{"compound": "(101) surface of α-cristobalite SiO2 with a single-silanol density of 4.9 nm⁻²", "system": "C atom (in C8H19HfN2; bonded to 3 H and C; one of 4 alike) of the adsorbed product of the step O-Hf(NEt2)3* → O-Hf(NEt2)(NEtCHMe)* + HNEt2 (earlier: Hf(NEt2)4 binds at O-H and loses NEt2 as HNEt2), coverage 0.61 per nm²", "method": "r2SCAN ΔSCF on r2SCAN+rVV10 geometries", "remark": "not checked against measurements; the product may have lower forms", "core-level C 1s binding-energy shift (relative to C bonded to 3 H and C in gaseous Hf(NEt2)4) [eV]": -0.13, "initial-state part of the C 1s shift (relative to C bonded to 3 H and C in gaseous Hf(NEt2)4) [eV]": 0.15, "final-state (screening) part of the C 1s shift (relative to C bonded to 3 H and C in gaseous Hf(NEt2)4) [eV]": -0.28}